Ba4As2S (Fd-3m) / PET-OMAD-S (machine-learned potential) (remark: without LO-TO splitting) / highest zone-center phonon 167 cm-1